Computed values

1. NbSiC2 (space group P63mc), at 5 GPa: DFT (PBE) near-Fermi-level density of states (DOS, window half-width ≈ 0.2 eV) 0.415 states/eV per atom